DFT results

formula & symmetry & case & method & density of states within about 0.4 eV of the Fermi level [states/eV per atom] \\
\hline
LaAu₇Zn₅ & C2, no. 5 & Cu_Au center (next to 9 Au, 1 La and 4 Zn), site fraction 1/14 & GGA-PBEsol & 0.359 \\
LaPo & Fm3̄m, no. 225 & - & r2SCAN-L & 0.793 \\